Calculated properties

compound	space group	case	theory	remark	electromigration wind-force coefficient K, Z*_wind × ρ, with j parallel to the jump vector (negative = force in the direction of electron flow) [μΩ-cm]
ruthenium (Ru)	#194	exchange of a solute In atom with a neighboring Ru vacancy, 2.64 Å jump with fractional vector 0.33, 0.67, 0.5	LAK + a wind-force scattering model	the same calculation in r2SCAN missed its lab check; its sign is often wrong in transition metals	71